DFT results

| Crystal | System | Method | Remark | log₁₀ of the rate coefficient in cm³ molecule⁻¹ s⁻¹ at 100 °C in the high-pressure limit | log₁₀ of the rate coefficient in cm³ molecule⁻¹ s⁻¹ at 200 °C in the high-pressure limit | log₁₀ of the rate coefficient in cm³ molecule⁻¹ s⁻¹ at 300 °C in the high-pressure limit | log₁₀ of the rate coefficient in cm³ molecule⁻¹ s⁻¹ at 400 °C in the high-pressure limit |
|---|---|---|---|---|---|---|---|
| gas-phase reaction Hf(CH3O)3Cp + HOSiH2OSiH2OH → Hf(OSiH2OSiH2OH)(CH3O)3 + CpH | second reactant: a molecular model of a pair of neighbouring silanols; surface modeled: silica | transition-state theory with Eckart tunneling on ωB97M-V//ωB97X-D3(BJ) | not checked against measurements; a proton relay through the neighboring OH wasn't searched, and can be far lower; another of the model's groups binds in the highest saddle, which may lie too low | -16.6 | -16.7 | -16.7 | -16.7 |
| gas-phase addition of HI to MoO2Br2 to form MoO(OH)Br2I | - | transition-state theory with Eckart tunneling on ωB97M-V//ωB97X-D3(BJ) | not checked against measurements; part of the path wasn't followed, so the barrier may be higher; may be far slower at low pressure | -23.4 | -21.4 | -20.1 | -19.1 |
| GaF2 + SiH3F abstraction channel of the gas-phase GaF3 + SiH3 reaction | - | transition-state theory with Eckart tunneling on ωB97M-V//ωB97X-D3(BJ) | overstated, as the saddle lies below the reactants | -9.4 | -9.5 | -9.9 | -10.2 |
| NbF4 + CH3F abstraction channel of the gas-phase NbF5 + CH3 reaction | - | transition-state theory with Eckart tunneling on CCSD(T)//ωB97X-D3(BJ) | not checked against measurements; its basis overbinds saddles with such heavy atoms, so the barrier is probably too low | -30.1 | -26.4 | -24.0 | -22.2 |